Computed values

- Ta2VO6 [No. 12]: vdW-DF-C09 maximum spin magnetic moment on a single atom 2.704 μB
- V3Mo2Rh [No. 123], (110) surface plane, film 4.3 angstroms in thickness: r2SCAN meta-GGA mean nearest-neighbour distance 2.461 Å, film thickness measured between the outermost atomic centers 2.020 Å, minimum distance between any two atoms 2.451 Å
- SrMgPdZn [No. 160], calcium on the strontium site, 1 in every 13 substituted: r2SCAN meta-GGA substitution energy 0.07 eV
- Ba2PoMnO6 [No. 225], (110) surface plane, film 11.6 angstroms in thickness: HSE06 hybrid DFT (remark: not the ground state) maximum spin magnetic moment on a single atom 2.808 μB